We ran r2SCAN+rVV10 on a free-standing (111) film of 5 cation layers cut from polar orthorhombic (Pca21) Hf0.5Zr0.5O2 (polar axis c, Hf and Zr in alternate planes, 1×2 cell, with 1 × (F⁻ added on the positive face and O replaced by F on the negative face) per 91 Å² cell) (remark: not checked against measurements) and found that its ratio of mid-film to bulk polar displacement along the bulk polar direction is 90 %, its magnitude of the cation off-centring relative to the anions, parallel to the surface, at the centre of the film is 0.233 angstrom and its u_cation − u_anion at the slab center, projected on the normal pointing to the positive face is 0.121 angstrom.
When a Pca2_1 ZrO2 (101) slab in vacuum (8 cation layers) (polar axis c, with 1 × (O²⁻ added on the positive face and O²⁻ taken off on the negative face) per 37 Å² cell) is calculated with r2SCAN+rVV10 (remark: not checked against measurements), the ratio of mid-film to bulk polar displacement along the bulk polar direction is 184 %, the magnitude of the cation off-centring relative to the anions, parallel to the surface, at the centre of the film is 0.341 angstrom and the u_cation − u_anion at the slab center, projected on the normal pointing to the positive face is 0.409 angstrom.
When a Pca2_1 HfO2 (001) slab in vacuum (8 cation layers) (polar axis c, with 1 × (F⁻ added on the positive face and O replaced by F on the negative face) per 26 Å² cell) is calculated with r2SCAN+rVV10 (remark: not checked against measurements), the ratio of mid-film to bulk polar displacement along the bulk polar direction is 109 %, the magnitude of the cation off-centring relative to the anions, parallel to the surface, at the centre of the film is 0.004 angstrom and the u_cation − u_anion at the slab center, projected on the normal pointing to the positive face is 0.314 angstrom.